Computed values

Sr$_{2}$Pt$_{4}$Zn$_{3}$In (space group P$\bar{4}$m2), neutral In$_{Sr}$ defect, calculated in a cell of 30 atoms
functional: r²SCAN
DOS within ~0.4 eV of E$_{F}$: 0.332 states/eV per atom

In$_{3}$Te$_{4}$ (space group R$\bar{3}$m), As$_{In}$ defect (site 1 of 2), substituted fraction x = 1/12
functional: r²SCAN+rVV10
DOS within ~0.4 eV of E$_{F}$: 0.264 states/eV per atom